## Zr solute diffusion in the bcc Mo lattice
RPBE results
remark: the same calculation in r2SCAN missed its lab check
ΔE_sub of Zr relative to the most stable Zr state there: 0.00 eV
relative energy of the substitutional Zr–vacancy pair on Mo sites, referenced to the most stable Zr state there: 2.59 eV

## Zr diffusion along the Σ3(111)[1-10] symmetric tilt GB in fcc Cu
GGA-PBEsol results
remark: the same calculation in r2SCAN missed its lab check
ΔE_sub of Zr relative to the most stable Zr state there: 0.00 eV
relative energy of the substitutional Zr–vacancy pair on Cu sites, referenced to the most stable Zr state there: 0.92 eV